DFT results

Calculations on P incorporated on the As sublattice (site 3 of 3) in Al6As5Sb (P-4m2) (on 1 of 20 sublattice sites) with LDA yield a calculated largest gap near E_F of 1.141 eV and a calculated occupied-unoccupied gap of 1.141 eV.
With PBEsol, we obtain for Pt5Ni (Pm) a magnetization M of 0.31 Bohr magnetons per atom.
Calculations on Co incorporated on the Mn sublattice in FrRbMnF5 (Pmmm) (on 1 of 4 sublattice sites) with r2SCAN+rVV10 yield a substitutional energy of 2.78 eV.
Calculations on Ru incorporated on the Ir sublattice (site 2 of 2) in Zr4MoIr3 (I4/mmm) (on 1 of 12 sublattice sites) with LDA (remark: doubtful: it includes the strain energy of another functional's geometry) yield a substitutional energy of 0.39 eV.
Calculations on S incorporated on the P sublattice in FePdP (P4/nmm) (on 1 of 8 sublattice sites) with HSE06 yield a density of electronic states g(E) within roughly 0.4 eV on either side of the Fermi level of 0.477 states/eV per atom.
With PBEsol, we obtain for the Sr2TiPtO6 (100) surface (I4/m) (5.5 Å thick layer) an E_vac − E_VBM of 4.69 eV.
With PBEsol, we obtain for Bi substituting for Cr in C40 CrSi2 (P6222) (1 in 9) a calculated occupied-unoccupied gap of 0.000 eV.
With r2SCAN+rVV10, we obtain for the neutral Na vacancy (site 1 of 5) in Na4NiTeO6 (P-1) (relative to the pure elements, supercell of 48 atoms) (remark: doubtful: it includes the strain energy of another functional's geometry) a defect formation enthalpy ΔH_f of 3.33 eV.